At the DD-PBE0 on HSE06 geometries level, a Ge–Al defect pair (Ge_Si–Al_Si) in 4H-SiC (P6_3mc, no. 186) (4H polytype, charge 0, spin 1/2, on the hexagonal site of Si and the hexagonal site of Si, about C1 symmetry, nucleus: C with 2 Si at 1.84 to 1.85 Å, 1 Ge at 1.95 Å and 1 Al at 1.99 Å, 3.17 Å from the atom with the most spin) (remark: probably depends on the cell's size) shows an isotropic ¹³C hyperfine coupling constant of 11.5 MHz, a b(¹³C) (where A∥ = a + 2b) of 14.1 MHz and a Voronoi spin population of the atom of 0.136 electrons.